Calculated properties

Task: estimate the ωB97M-V//ωB97X-D3(BJ) result for the gas-phase dissociation BMe3(SMe2)⁺ → BMe3 + Me2S⁺ (remark: not checked against measurements).
Answer: ΔE of dissociation at 0 K 0.41 eV

Task: estimate the DFT (r2SCAN) result for Pt on Ta's site in amorphous Ni50Ta50 (mean over sites) (remark: not checked against measurements; a learned potential made the glass; only 2 sites gave a value).
Answer: substitution energy with bulk Pt and bulk Ta as reference states -1.23 eV

Q: What does hybrid DFT (HSE06) give for an O vacancy near the interface of Al2O3 on In-terminated InAs(001) (1.1 Å into the amorphous Al2O3 from interface 2, the lower cation-terminated (001) face of InAs against Al2O3, at a site bonded to 2 Al + 1 In, Fermi level at the VBM of InAs, against O2 molecules) (remark: one site in one model; not checked against measurements)?
A: The ΔE_f, charge state 0 is 4.54 eV.

Task: estimate the RPBE//r2SCAN+rVV10 result for the etch step *Mg + *OH + HCl(g) → *Mg-Cl + H2O(g) (HCl turning OH into H2O; once the site has reacted with 1 HCl) on clean (100) facet of MgO (cell area 1.41 nm²) (remark: not checked against measurements; a higher saddle may lie on the way; includes a rearrangement after desorption).
Answer: overall barrier height (greatest energy of any state above any preceding one, desorption steps included) 0.96 eV

Task: estimate the r2SCAN + transition-state theory result for oxygen vacancy in amorphous In–Sn–Zn–O (In:Sn:Zn = 3:1:2) (mean value over the sites) (remark: a learned potential made the glass; not checked against measurements; leaves out hops that are too fast for the theory, which lowers the mean).
Answer: base-10 logarithm of the transition-state-theory rate (per second) for the lowest-barrier vacancy hop, q = +2, 250 °C 6.8 and base-10 logarithm of the transition-state-theory rate (per second) for the lowest-barrier vacancy hop, q = +2, 400 °C 8.2

Task: estimate the ωB97M-V//ωB97X-D3(BJ) result for the gas-phase dissociative electron attachment e⁻ + NbCl4(OtBu) → NbCl3(OtBu)⁻ + Cl (remark: not checked against measurements).
Answer: 0 K thermochemical threshold energy 1.17 eV

Task: estimate the LAK on r2SCAN geometries result for an O atom (bonded to 1 In and 4 Zn at 1.96 to 2.31 Å) in amorphous indium gallium zinc oxide with an atomic ratio of In:Ga:Zn = 2:1:3 (pristine, quenched model 6) (remark: such values missed their lab check; a learned potential made the glass; the sign means little, as η is near 1).
Answer: nuclear quadrupole coupling constant C_Q of ¹⁷O -1.39 MHz

Q: What does PBEsol on HSE06 geometries give for a defect pair of germanium incorporated on the silicon sublattice and interstitial potassium (Ge(Si)–K(i)) in α-quartz silicon(IV) oxide (charge 0, spin 1/2, about C1 symmetry, nucleus: O with 1 Si at 1.60 Å, 1 Ge at 1.83 Å and 1 K at 2.88 Å, 1.83 Å from the atom with the most spin) (remark: this charge is never the stable one)?
A: The ¹⁷O isotropic hyperfine coupling constant is -23.7 MHz, the A_dip(¹⁷O) (A∥ = A_iso + 2A_dip) is -4.36 MHz, the e²qQ/h for ¹⁷O is -5.49 MHz and the integrated spin magnetization in the atom's Voronoi volume is 0.027 electrons.

Task: estimate the r2SCAN on HSE06 geometries result for Ca on Y's site next to N on O's site in cubic Y2O3 (Ia-3) (charge +1, spin 1/2, on the Y site with 6 O at a mean 2.28 Å, about C1 symmetry, nucleus: O with 4 Y at 2.22 to 2.35 Å, 3.01 Å from the atom with the most spin) (remark: in a test radical the isotropic part was over 25% off the all-electron value).
Answer: ¹⁷O isotropic hyperfine coupling constant -2.42 MHz and A_dip(¹⁷O) (A∥ = A_iso + 2A_dip) -1.56 MHz

Task: estimate the DD-PBE0 on HSE06 geometries result for a defect pair of zinc incorporated on the aluminum sublattice and interstitial hydrogen (Zn(Al)–H(i)) in α-aluminum(III) oxide (R-3c) (charge +1, spin 1/2, about C1 symmetry, nucleus: Zn with 4 O at 1.83 to 2.23 Å and 1 H at 2.03 Å, part of the defect, 2.59 Å from the atom with the most spin).
Answer: eQV_zz/h (⁶⁷Zn) 47.3 MHz and integrated spin magnetization in the atom's Voronoi volume 0.006 electrons

Q: What does HSE06 ΔSCF on r2SCAN geometries give for an In atom (with a share of the trapped electrons; neighbours O at 2.14, 2.24, 2.25 and 2.50 Å; nearest metal Zn at 2.92 Å; 3.23 Å from the defect) at interstitial H (charge -1; as a hydroxyl; nearest metals Zn at 2.4 Å, Zn at 2.5 Å, Zn at 2.5 Å, Ga at 2.5 Å and Zn at 2.9 Å) in amorphous In-Ga-Zn oxide (In:Ga:Zn = 1:1:2) (remark: not checked against measurements; a learned potential made the glass; it may ionize in a larger cell; metals trap two of the electrons, and in HSE06 such forms are almost never as stable as charge +1; without the cell's charged background, about 0.2 eV higher per unit of positive charge)?
A: The In 3d BE shift vs. mean In BE of the defect-free film is -1.40 eV.

Q: What does RPBE//rev-vdW-DF2 give for the reaction Zr(CH3)2* → Zr(CH3)* + CH3* on Al-terminated D023-ZrAl3(110) (remark: the saddle has no imaginary mode on a rigid slab)?
A: The E_a from the adsorbed reactant is 0.80 eV.

Task: estimate the r2SCAN + T-matrix and Boltzmann transport result for iron incorporated on the zirconium sublattice (Fe(Zr)) in monoclinic zirconium(IV) oxide (P21/c) (defect charge -1, spin moment 5 μ_B, concentration 1·10²⁰ cm⁻³, RTA solution at T = 300 K, neglecting scattering by free electrons and holes) (remark: this method missed its lab check on dopants that give free carriers; the defect's scattering is probably a little low; leaves out scattering by the defect's spin or reorientation; the host's anharmonic force constants fit less well than usual).
Answer: frequency below which phonons carry 50% of the heat 2.9 THz and mean free path below which phonons carry 50% of the heat 19 nm

Q: What does r2SCAN+rVV10 give for the etch step CHF3(g) → CHF2 (on 1 As) + F (on 1 In) (CHF3 breaking its C-F bond) on bare InAs(110) (1.57 nm² cell) (remark: its k-points omit Γ, so the gap may be too wide)?
A: The highest occupied orbital energy of the initial slab on the absolute vacuum scale is -5.40 eV and the lowest unoccupied level of the slab relative to the vacuum level before reaction is -3.72 eV.

Task: estimate the harmonic transition-state theory on rev-vdW-DF2 result for the elementary step NH2* → NH* + H* on NH-precovered Ru(10-15) (8.9 NH/nm²) (supercell area of 1.35 nm²) (remark: this method missed its lab check on clean surfaces' barriers).
Answer: log10 of the forward rate coefficient in s⁻¹ at 200 °C -0.3, log10 of the forward rate coefficient in s⁻¹ at 300 °C 2.2 and log10 of the forward rate coefficient in s⁻¹ at 400 °C 4.0

Q: What does optB88-vdW//rev-vdW-DF2 give for the reaction Co(EtCp)2* → Co(EtCp)* + (EtCp)* on Si-terminated CoSi2(111) precovered with 4.7 I per nm² (supercell area of 1.49 nm²) (remark: the same calculation in rev-vdW-DF2 missed its lab check on clean surfaces' barriers; DFT didn't follow the whole path)?
A: The TS energy vs. gas-phase reactant is 0.59 eV.